First-principles data

formula & symmetry & system & theory & remark & result \\
\hline
trigonal NiCa2C2 & P-3m1, trigonal & - & PET-OMat-S (machine-learned potential) & - & B_0 75 GPa \\
(1 0 0) orthorhombic AlV5 surface & Cmmm, orthorhombic & thickness t = 4.3 Å & HSE12s & - & DOS within ~0.2 eV of E_F 0.727 states/eV per atom \\
tetragonal Ni3Cr & P4/mmm, tetragonal & neutral Ni vacancy (V(Ni)) (next to 12 Ni), 36-atom supercell, Cr-rich conditions & r²SCAN & - & defect formation enthalpy ΔH_f 1.8 eV \\
(11-20) rhombohedral CrLaAs2 surface & R-3m, rhombohedral & thickness t = 4.0 Å & r²SCAN & - & DOS within ~0.2 eV of E_F 0.379 states/eV per atom; electron spin polarization in an energy window around E_F 99.77 %; maximum local spin moment 3.219 μB \\
Sc2BiS & R-3m & (11-20) surface, 3.8 Å film & HISS & doubtful: it includes the strain energy of another functional's geometry & specific surface energy 0.7 J m⁻² \\
tetragonal RhLa2CaBa & P4/mmm, tetragonal & - & HSE06 & - & DOS within ~0.4 eV of E_F 0.779 states/eV per atom \\
Ru2Co3 & Immm & (110) surface, 8.4 Å film & r2SCAN+rVV10 & doubtful: it includes the strain energy of another functional's geometry & specific surface energy 2.6 J m⁻² \\
monoclinic ordered Mo0.5W1.5Sb3 & Cm, monoclinic & - & r²SCAN & - & average bond length from Mo to its 8 closest atoms 2.796 angstrom; average bond length from W to its 8 closest atoms 2.804 angstrom \\
orthorhombic CuScBaTe3 & Cmcm, orthorhombic & - & MACE-MPA-0 (machine-learned potential) & - & B_0 38 GPa \\
(1 1 0) tetragonal Pd4Pt4Fe surface & I4/mmm, tetragonal & thickness t = 11.6 Å & HSE06 & - & electron work function 5.1 eV \\
Mg2RhSi & P63/mmc & neutral Rh vacancy, 32-atom cell, from the pure elements & r2SCAN+D3(BJ)-ATM & doubtful & defect formation enthalpy ΔH_f 3.9 eV \\
orthorhombic Ni4MnCr & Amm2, orthorhombic & - & MACE-MPA-0 (machine-learned potential) & doubtful: the cell and its end members may not have kept one structure & ΔE_mix vs. Amm2 CrNi5 and Amm2 CrMn5 -10.17 meV atom⁻¹ \\